Computed values

- LuNiF5 [C2/c]: r2SCAN average nearest-neighbor distance at the 6-coordinate Ni site 1.991 angstrom
- lead nickel tungstate [C2/m, #12]: r2SCAN average nearest-neighbor distance at the 6-coordinate Ni site 2.073 angstrom